Simulation summary

Task: estimate the HSE06-D3(BJ)//r2SCAN+rVV10 result for the reaction O-H* + HfCp2Me2 → O-Hf(C5H5)Me2* + CpH (HfCp2Me2 = bis(cyclopentadienyl)dimethylhafnium) at a full inhibitor layer of bis(dimethylamino)dimethylsilane (bound by SiMe2(NMe2)2 + H* → SiC4H12N* + C2H7N; 1.7 per nm²) on a-HfO₂ with a surface OH coverage of 6.7 per nm² (1.19 nm² cell) (remark: not checked against measurements; from a constrained structure, not a true saddle; includes a rearrangement of the surface; one patch of a glass that a learned potential made; the true top may be higher).
Answer: saddle-point energy relative to the isolated reactants 1.85 eV, activation barrier from the adsorbed state 2.59 eV and transition-state destabilization by the inhibitor (positive if raised), inhibited minus uninhibited surface at their respective best sites 1.99 eV

Task: estimate the optB88-vdW//r2SCAN+rVV10 result for the reaction MoOF4 → MoOF3* + F* on clean W(110) (1.13 nm² cell) (remark: r2SCAN+rVV10 missed its lab check on barriers; a lower path may exist; other bonds change too).
Answer: saddle-point energy relative to the isolated reactants -3.55 eV

Task: estimate the r2SCAN+rVV10 result for the reaction RuCp2 → C10H9Ru* + H* (by C-H scission; RuCp2 = bis(cyclopentadienyl)ruthenium) at a full inhibitor layer of butanethiol (bound by BuSH → C4H9S* + ½ H2; 5.7 per nm²) on clean Ru(0001) (1.57 nm² cell) (remark: not checked against measurements; from a constrained structure, not a true saddle).
Answer: saddle-point energy relative to the isolated reactants 5.65 eV, activation barrier from the adsorbed state 6.17 eV and transition-state destabilization by the inhibitor (positive if raised), inhibited minus uninhibited surface at their respective best sites 7.73 eV

Q: What does r2SCAN+rVV10 give for the reaction [C2H5O]* + MoCl5 → Cl* + [C2H5O]MoCl4 at a full inhibitor layer of ethanol (bound by EtOH + OH* → C2H5O* + H2O; 3.4 per nm²) on a-SiO₂ with a surface OH coverage of 4.1 per nm² (1.45 nm² cell) (remark: not checked against measurements; one patch of a glass that a learned potential made; the slab has a lower form)?
A: The saddle-point energy relative to the isolated reactants is 0.41 eV, the activation barrier from the adsorbed state is 1.03 eV, the energy change of reaction from isolated reactants to adsorbed products is -0.78 eV and the net reaction energy with reactants and products at infinite separation is -0.01 eV.

Q: What does r2SCAN+rVV10 give for the reaction MoCl5 → MoCl4* + Cl* at a full inhibitor layer of 1,3-diisopropylimidazol-2-ylidene (bound by IiPr → IiPr*; 0.9 per nm²) on a-Al₂O₃ with a surface OH coverage of 7.2 per nm² (1.11 nm² cell) (remark: not checked against measurements; from a constrained structure, not a true saddle; one patch of a glass that a learned potential made; the slab has a lower form)?
A: The saddle-point energy relative to the isolated reactants is -1.08 eV, the activation barrier from the adsorbed state is 1.00 eV and the transition-state destabilization by the inhibitor (positive if raised), inhibited minus uninhibited surface at their respective best sites is 0.68 eV.

Q: What does r2SCAN+rVV10 give for the reaction N-H* + MoCl5 → N-MoCl4* + HCl at a full inhibitor layer of butylamine (bound by BuNH2 → C4H11N*; 1.7 per nm²), less one molecule per cell, on amorphous Si₃N₄, surface groups: 4.3 NH₂/nm² + 4.3 NH/nm² (1.16 nm² cell) (remark: not checked against measurements; an unconfirmed saddle; its edge-sharing tetrahedra may be unusually reactive; one patch of a glass that a learned potential made; the slab has a lower form)?
A: The saddle-point energy relative to the isolated reactants is -1.55 eV, the activation barrier from the adsorbed state is 0.36 eV and the transition-state destabilization by the inhibitor (positive if raised), inhibited minus uninhibited surface at their respective best sites is -0.55 eV.

Q: What does optB88-vdW//r2SCAN+rVV10 give for the reaction MoF6 → MoF5* + F* at a full inhibitor layer of pyridine (bound by pyridine → C5H4N* + ½ H2; 4.5 per nm²) on clean TiN(100) (1.78 nm² cell) (remark: not checked against measurements; from a constrained structure, not a true saddle; the top may be a constrained point on the way into the layer)?
A: The saddle-point energy relative to the isolated reactants is -1.15 eV and the transition-state destabilization by the inhibitor (positive if raised), inhibited minus uninhibited surface at their respective best sites is 2.81 eV.

Task: estimate the optB88-vdW//r2SCAN+rVV10 result for the reaction [C5H4N]* + Hf(MeCp)2Me(OMe) → Me* + [C5H4N]Hf(MeCp)2(OMe)* (Hf(MeCp)2Me(OMe) = methoxo(methyl)bis(methylcyclopentadienyl)hafnium) at a full inhibitor layer of pyridine (bound by pyridine → C5H4N* + ½ H2; 4.7 per nm²) on bare Cu(111) (1.48 nm² cell) (remark: not checked against measurements; from a constrained structure, not a true saddle).
Answer: saddle-point energy relative to the isolated reactants 4.84 eV and activation barrier from the adsorbed state 5.73 eV

Q: What does rev-vdW-DF2 on r2SCAN+rVV10 geometries give for the reaction Si-N + HBr → Si-Br + H-N of one molecule with one Si-N bond in hydrogenated amorphous silicon carbon nitride (SiCN:H) with 39 at.% H (model composition Si₃₆N₂₂C₂₈H₅₄) (at one 1.77 Å bond picked as typical, with the attacked Si bonded to 1 N and 3 C, and the leaving N to 3 Si at angles of 113° and 119° to the bond) (remark: barely checked against measurements; the glass is a bond-switching model; probably about 0.2 eV too low, to judge by coupled cluster on molecules; the highest of 2 saddles)?
A: The transition-state energy relative to the gas-phase molecule and pristine glass is 0.89 eV.